DFT results

a single Pd atom adsorbed at an A-type, square-microfaceted step of Rh(111) was studied in r2SCAN+rVV10 (remark: this method missed its lab check on metal adatoms; the slab's magnetism may be an artefact), where its adsorption energy at the step foot, relative to the free atom (negative = bound) equals -4.627 eV.